Simulation summary

SbAl3N4 (P-43m) | MACE-MPA-0 (machine-learned potential) | formation energy: -0.67 eV per atom
In2TeO (R-3m) | SevenNet-0 (machine-learned potential) | formation energy: -0.46 eV per atom